DFT results

Cu (copper) in Fm3̄m, cubic, interstitial oxygen atom paired with a substitutional phosphorus atom on the copper site, 108-site supercell; RPBE on rescaled r²SCAN geometries (remark: not checked against measurements; only an order of magnitude, with no vibrational entropy); base-10 logarithm of the mass-action constant for pair formation at 100 °C (dilute solution, concentrations per host atom): 8.3; base-10 logarithm of the mass-action constant for pair formation at 400 °C (dilute solution, concentrations per host atom): 4.9